Simulation summary

1. glassy InGaZnO$_{4}$, Ga atom (bonded to 4 O; 3.73 Å from the defect) at an O vacancy holding two H (charge +2; as one H on metal and a hydroxyl; the missing O was bonded to 1 In and 2 Ga; nearest metals Ga at 1.9 Å, Ga at 2.1 Å, In at 2.3 Å, Zn at 2.9 Å and Zn at 3.1 Å): r²SCAN (remark: not checked against measurements; a learned potential made the glass; includes a lasting rearrangement of the glass; without the cell's charged background, about 0.2 eV higher per unit of positive charge; with the core hole its sign may differ) Ga 1s XPS binding energy shift (initial-state approximation) referenced to the mean of all Ga sites in the defect-free film 0.20 eV, initial-state chemical shift of the Ga 1s XPS binding energy from the same atom's defect-free value 0.06 eV